Calculated properties

formula, symmetry, method, remark, result
ordered Cd0.5Zn0.5S, "P-4m2, no. 115", r2SCAN, signs depend on the cell's orientation, piezoelectric strain coefficient (d15) -7.7 pC/N; piezoelectric strain coefficient (d31) -2.6 pC/N
Ag2MgSiTe4, "I-42m, no. 121", r2SCAN+rVV10 and r2SCAN, signs depend on the cell's orientation, piezoelectric strain coefficient (d14) -4.8 pC/N; piezoelectric strain coefficient (d36) -7.8 pC/N
Cu2InAlSe2S2, "C2, no. 5", r2SCAN, signs depend on the cell's orientation, piezoelectric strain coefficient (d14) 0.1 pC/N; piezoelectric strain coefficient (d16) -3.3 pC/N; piezoelectric strain coefficient (d21) -2.4 pC/N; piezoelectric strain coefficient (d22) 0.1 pC/N; piezoelectric strain coefficient (d23) 2.3 pC/N; piezoelectric strain coefficient (d25) 0.5 pC/N
HgAsP, "R3m, no. 160", r2SCAN+rVV10 and r2SCAN, signs depend on the cell's orientation, piezoelectric strain coefficient (d15) -2.5 pC/N; piezoelectric strain coefficient (d22) 1.2 pC/N; piezoelectric strain coefficient (d31) -0.4 pC/N; piezoelectric strain coefficient (d33) 2.9 pC/N
YCuSeS, "P3m1, no. 156", r2SCAN, signs depend on the cell's orientation, piezoelectric strain coefficient (d15) -7.1 pC/N; piezoelectric strain coefficient (d22) 2.0 pC/N; piezoelectric strain coefficient (d31) -0.5 pC/N; piezoelectric strain coefficient (d33) 0.2 pC/N
YAs3O9, "Cc, no. 9", r2SCAN, signs depend on the cell's orientation, piezoelectric strain coefficient (d11) 0.0 pC/N; piezoelectric strain coefficient (d12) -2.7 pC/N; piezoelectric strain coefficient (d13) -1.7 pC/N; piezoelectric strain coefficient (d15) -0.3 pC/N; piezoelectric strain coefficient (d24) 9.9 pC/N; piezoelectric strain coefficient (d26) 2.1 pC/N
Be4TeO7, F-43m, r2SCAN, signs depend on the cell's orientation, piezoelectric strain coefficient (d14) 0.0 pC/N
BaMoO3, C2221, r2SCAN+U and PBEsol+U, signs depend on the cell's orientation, piezoelectric strain coefficient (d14) 2.1 pC/N; piezoelectric strain coefficient (d25) 7.9 pC/N; piezoelectric strain coefficient (d36) 1.7 pC/N
CoGaV3Se8, R3m, r2SCAN and PBEsol+U, signs depend on the cell's orientation, piezoelectric strain coefficient (d15) -2.7 pC/N; piezoelectric strain coefficient (d22) -0.5 pC/N; piezoelectric strain coefficient (d31) -0.1 pC/N; piezoelectric strain coefficient (d33) 1.0 pC/N
MgCd4S5, I-4, r2SCAN+rVV10 and r2SCAN, signs depend on the cell's orientation, piezoelectric strain coefficient (d14) 10.8 pC/N; piezoelectric strain coefficient (d15) 7.9 pC/N; piezoelectric strain coefficient (d31) 4.0 pC/N; piezoelectric strain coefficient (d36) 10.8 pC/N
BaSrCu2S2F2, "P4mm, no. 99", r2SCAN, signs depend on the cell's orientation, piezoelectric strain coefficient (d15) -4.1 pC/N; piezoelectric strain coefficient (d31) -1.7 pC/N; piezoelectric strain coefficient (d33) 1.4 pC/N
Mg4B6O13, "I-43m, no. 217", r2SCAN, signs depend on the cell's orientation, piezoelectric strain coefficient (d14) 1.3 pC/N